Computed values

| Formula | Space group | System | Functional | Remark | Result |
|---|---|---|---|---|---|
| (Zn, Ti) co-doped layered hexagonal AlN with 16.7% Zn and 16.7% Ti on the cation sites, layers held flat | - | εxx = εyy = -2% referred to the wurtzite phase's (0001) plane, one SQS realization, Al32Zn8Ti8N48 | r²SCAN+rVV10 | - | effective coordination of Al atoms 3.3; average bond distance of Al to its bonded neighbors 1.787 angstrom; effective coordination of Zn atoms 3.2; average bond distance of Zn to its bonded neighbors 1.874 angstrom; effective coordination of Ti atoms 3.5; average bond distance of Ti to its bonded neighbors 1.856 angstrom |
| diamond cubic Si | Fd-3m | Se on Si's site next to Zn on Si's site, charge +1, spin 1/2, about Cs symmetry | HSE06 hybrid DFT | probably depends on the cell's size | N↑ − N↓ summed over all Se atoms 0.01 electrons; N↑ − N↓ summed over all Si atoms 0.88 electrons; N↑ − N↓ summed over all Zn atoms 0.12 electrons |
| reaction Ir(CH2CHCHCH2)(Cp)* → Ir(Cp)* + CH2CHCHCH2* on Ir(100) | - | - | r²SCAN+rVV10//rev-vdW-DF2 | the same calculation in rev-vdW-DF2 missed its lab check; the path may rise further; only an estimate, as no saddle converged | ETS − EIS, with the adsorbed reactant as initial state 1.72 eV; ETS relative to the gas-phase reactant -0.16 eV |
| amorphous SiO2 slab bearing 4.1 OH per square nanometer of surface | - | band of the Si-O stretch of OH bonded to Si (the higher in wavenumber of 2 such; one mode per cell) at the reacting site before the step O-H* + O-HfCl3* → (O)2HfCl2* + HCl (earlier: HfCl4 binds at O-H and loses Cl as HCl), cell area 1.5 nm² | rev-vdW-DF2 | not checked against measurements; one small patch, and a learned potential made the glass | absolute IR intensity A per cell (E-field perpendicular to the surface) 10 km/mol |
| Ga2O3 in the amorphous phase | - | O atom (neighbours Ga at 1.77 Å (which has 4 O), Ga at 1.78 Å (4 O); 1.89 Å from the defect) at an O vacancy (charge +2; the missing O was bonded to 3 Ga; nearest metals Ga at 2.4 Å, Ga at 2.7 Å, Ga at 2.8 Å, Ga at 3.0 Å and Ga at 3.0 Å), spectral broadening 1 eV, measured ZnO peak used as the energy calibration standard | LAK with a full core hole on r²SCAN geometries | such values missed their lab check; a learned potential made the glass | photon energy at which the O K-edge absorption cross section first reaches 0.25 Mb 531.31 eV; E_centroid (O K-edge XAS, 528–548 eV) 538.65 eV; energy of the 1st of 4 peaks in the oxygen K-edge X-ray absorption spectrum 535.7 eV; energy position of oxygen K-edge XANES peak 2 of 4 538.0 eV; energy of the 3rd of 4 absorption maxima at the oxygen K edge 541.2 eV; 4th peak energy in O K-XANES (of 4 peaks) 545.5 eV |
| In-Ga-Zn oxide (amorphous, 5:1:6 metal atomic ratio) | - | O atom (bonded to 4 In; to 3 In without the defect; 3.04 Å from the defect) at an O vacancy (charge 0; the missing O was bonded to 3 In; nearest metals In at 1.5 Å, In at 2.2 Å, In at 2.6 Å, In at 3.5 Å and Zn at 3.5 Å) | r2SCAN meta-GGA | such values missed their lab check; a learned potential made the glass; includes a lasting rearrangement of the glass | ¹⁷O C_Q -2.98 MHz; quadrupolar asymmetry parameter ηQ 0.73 |
| Rh(acac)3 adsorbed on Rh(111) precovered with 3.2 C2H5 per nm² | - | 1.57 nm² cell, acac: acetylacetonate | RPBE//rev-vdW-DF2 | the same calculation in rev-vdW-DF2 missed its lab check on clean surfaces | adsorption energy (negative values indicate binding) 3.58 eV; E_ads − E_ads(clean surface), positive if weaker 2.03 eV |
| nitrogen on the oxygen site near the interface of a-Al2O3 on a-InGa3Zn2O8 | - | distance to interface 1 = 0.7 Å, in a-Al2O3, Al coordination number 3 | TASK | one site in one model; the same calculation in HSE06 missed its lab check | (0/-1) charge transition level above the VBM of amorphous InGa3Zn2O8 1.23 eV |
| beta-trisilicon tetranitride | P6_3/m | iron-for-silicon substitution (Fe_Si), lowest-energy configuration for each charge state | HSE06 hybrid DFT | the supercell may bias an open shell's anisotropy; not checked against measurements | change in formation energy per unit tensile biaxial strain in the (001) plane for charge state -2 with the Fermi level at the valence band maximum -215 meV/%; minimum ∂E_form/∂ε over orientations, uniaxial tension along [100] with lateral relaxation, charge state -2, Fermi level at Ev -96 meV/%; formation energy change per unit tensile strain under [100] uniaxial stress, highest value over orientations, q = -2, EF at the valence band maximum -29 meV/% |
| an extra Mo atom in amorphous La2Si2O7 | - | charge 0, mean over cells | r2SCAN meta-GGA | a learned potential made the glass | Bader charge of Mo at the start of migration 0.72 e; M_tot at the migration IS 4 μB; distance from Mo to its nearest atom at the start of migration 2.05 angstrom; host strain energy at the start of the migration path 3.29 eV |
| aluminium nitride (AlN) | - | scandium–hafnium defect pair (Sc_Al–Hf_Al), lowest-energy configuration for each charge state | HSE06 hybrid DFT | not checked against measurements | relaxation volume for q = +1, EF at the VBM 14.7 Å3; charge-state +1 relaxation volume, Fermi level pinned to the conduction band edge 21.7 Å3; change in formation energy per unit tensile biaxial strain in the (001) plane for charge state +1 with the Fermi level at the valence band maximum -304 meV/%; minimum ∂E_form/∂ε over orientations, uniaxial tension along [100] with lateral relaxation, charge state +1, Fermi level at Ev -112 meV/%; formation energy change per unit tensile strain under [100] uniaxial stress, highest value over orientations, q = +1, EF at the valence band maximum -106 meV/% |
| antipolar orthorhombic (Pbca) Hf0.5Zr0.5O2 with Al on 6.25% of the cation sites and H on 3.12% of the anion sites | - | stress-free, one quasi-random Hf15Zr15Al2O62H2 cell | r²SCAN+rVV10 | - | effective coordination of H atoms 3.0; average bond distance of H to its bonded neighbors 2.090 angstrom; effective coordination of O atoms 3.4; average bond distance of O to its bonded neighbors 2.121 angstrom |
| the aqueous oxidation of the Si-Si bond of Si(SiH3)3-SiH3 (a cluster model of silicon) by ClO⁻ | - | 3 further explicit waters, etchant at 1 mol/L, multistep oxidation | LC-ωPBE-D3(BJ)/SMD//B3LYP-D4 | this method missed its lab check; the change with temperature is unreliable; only the oxidant's O transfer was searched, and its Cl transfer may be much faster | log10 of the Eyring rate constant per bond (s⁻¹) at 80 °C and 1 M etchant 0.3 |
| otherwise H-terminated Ge(110) | - | reaction PH2* + H* → PH* + H2(g) (elimination from an adsorbed fragment; the group's H leaves with the other site's H) at two bonded surface atoms (Ge-PH2 and Ge-H), 1.36 nm² surface cell | HSE06-D3(BJ)//r²SCAN+rVV10 | not checked against measurements; the path's product lies well above the lowest | backward barrier from the adsorbed products 0.08 eV |
| OH-terminated bixbyite In2O3(111) with a bridging OH density of 3.4 nm⁻² | - | O atom (in C2H3O2; bonded to C, and to In of the surface) of reacted acetic acid (split into C2H3O2 (on In) and H (on O)), areal coverage of 0.56 per square nanometer | PBEsol ΔSCF on r²SCAN+rVV10 geometries | not checked against measurements; other products may be lower | O 1s binding energy shift relative to O bonded to C in gas-phase AcOH -2.09 eV |
| zinc-blende SiGe | F-43m | Sb on Si's site next to a vacancy of Si, an ordered alloy, net spin 2 μB at charge -1 and 1 μB at charge -2 | HISS | the same atoms are lower as another defect; the spin is unsure; it has rearranged away from the named sites | generalized coordinate change ΔQ, charge states -1/-2 14.42 amu^½ Å; max. atomic displacement, -1/-2 1.58 angstrom |
| crystalline InAlP2 (P-4m2) with 3.4×10²⁰ cm⁻³ of Cd impurities at 3.12% In-site occupancy | - | ordered-alloy model without spin-orbit coupling, periodic arrangement of neutral dopant atoms, undoped bulk r2SCAN cell dimensions | r2SCAN meta-GGA | not checked against measurements | free-hole-to-acceptor ratio p/NA 1 |
| reaction of [WO(OH)3(H2O)2] with C6H6O2 in water to give [WO(C6H4O2)(OH)(H2O)2] and 2 H2O | - | ligand, in any protonation state: catecholate | r²SCAN-D4/SMD//B3LYP-D4 with 12 explicit outer waters | not checked against measurements, and ωB97M-V/SMD's mean absolute error on binding constants is 2.5 log units | common logarithm of the reaction equilibrium constant at 25 °C 6.0 |
| SiO2 on the polar faces of 4H-SiC | - | C atom (bonded to 3 Si at 1.79 to 1.80 Å; 2.0 Å from the defect's centre; 5.9 Å into the 4H-SiC from the interface at the C face (000-1) of 4H-SiC) at a Si vacancy (charge -2; spin moment 2 μB; 3.8 Å into the 4H-SiC from the interface at the C face (000-1) of 4H-SiC) in a stack | HSE06 ΔSCF | atoms' shifts narrowly missed their lab check; one small model of the interface; the mean of any spin-split line | C 1s BE shift (reference: mean peak position inside defect-free 4H-SiC) -2.61 eV |
| amorphous gallium zinc oxide with an atomic Ga:Zn ratio of 1:2 | - | Zn atom (bonded to 3 O at 1.86 to 1.93 Å), undefected host, quenched structure no. 5 | HSE06 on r²SCAN geometries | such values missed their lab check; a learned potential made the glass | ⁶⁷Zn quadrupolar coupling constant C_Q 57.1 MHz |
| indium monophosphide (InP) | F-43m | Ge substituting for In at the In core of a 30° Shockley partial, Burgers vector 1/6⟨112⟩, line along ⟨110⟩, glide plane (111), core structure: glide set, with its core atoms paired along the line, one defect per 16.7 Å of line | r2SCAN meta-GGA | - | shortest bond length of Ge at the dislocation core in the +1 charge state 2.36 angstrom; Loewdin partial charge of the germanium atom at the dislocation core, for overall defect charge +1 0.16 e; distance of the lowest-energy site from the dislocation core centre, charge state +1 0.8 angstrom; excess Voronoi volume, in the undecorated dislocation core, of the lowest-energy site for defect charge +1 5.0 % |
| free-standing rock-salt (Fm-3m) GaN(100) slab with 8 cation layers | - | 2×2 slab model with a 36 Å² cross section, 2 HF added to each of its two faces | PBEsol on r²SCAN+rVV10 geometries | not checked against measurements | energy of the crystal that it was cut from relative to the bulk wurtzite (P63mc) phase 873.2 meV per cation |
| elementary step AlI3* → AlI2* + I* on the Al-terminated (110) surface of Al3Ti at a preadsorbed Al coverage of 17.1 nm⁻² | - | surface cell area 1.4 nm² | optB88-vdW//rev-vdW-DF2 | the same calculation in rev-vdW-DF2 missed its lab check on clean surfaces' barriers; the surface itself rearranges | ETS − EIS, with the adsorbed reactant as initial state 0.10 eV |
| reaction Mo((CH3)3CN)(N(CH3)2)2* → Mo(N(CH3)2)2* + (CH3)3CN* on Mo/Si-terminated tetragonal MoSi2(110) | - | - | harmonic transition-state theory on rev-vdW-DF2 | this method missed its lab check on barriers | log10 of the forward rate constant in s⁻¹ at 200 °C 1.0; log10 of the forward rate constant in s⁻¹ at 300 °C 3.1; log10 of the forward rate constant in s⁻¹ at 400 °C 4.6; log10(k_rev/s⁻¹) at 300 °C, per site at unit coverages -3.5 |